DFT results

amorphous oxide with a metal composition of In:Ga:Zn = 2:1:2, Ga atom (bonded to 4 O; 2.56 Å from the defect) at an O vacancy holding two H (charge +2; as one H on metal and a hydroxyl; the missing O was bonded to 3 In and 1 Ga; nearest metals Ga at 1.8 Å, In at 2.3 Å, In at 2.5 Å, In at 2.5 Å and Ga at 3.6 Å) by r²SCAN (remark: such values missed their lab check; a learned potential made the glass) → C_Q (e²qQ/h) of ⁷¹Ga -27.7 MHz, asymmetry parameter η of the electric field gradient tensor 0.71
N on O's site in amorphous InGaZnO4 of low density (5.24 g/cm³), at an O site originally bonded to Ga at 1.87 Å, In at 2.11 Å, In at 2.15 Å by HSE06 (remark: a learned potential made the glass; not checked against measurements, and a related check on crystals missed; one site in one model) → transition level (+/-) above Ev 1.38 eV